crystal, space group, case, method, remark, result
LuO, Fm-3m, -, DFT-r2SCAN, -, theoretical band gap 0.00 eV
Sr3AlO4F(100) slab, "I4/mcm, #140", -, r2SCAN+rVV10, about 3.0 eV less on a face of like energy, semi-local DFT ionization potential (IP) 4.29 eV; E_vac − E_CBM (semilocal DFT) -0.81 eV
LaMoO5, "P-1, #2", -, DFT-r2SCAN, -, V/N 13.2 A^3/atom
Al3SbTe3, "C2221, #20", carriers: holes, "HSE06 with spin-orbit coupling where it matters, averaged at 300 K, over all directions", -, average hole effective mass (HSE06) 0.53 m_e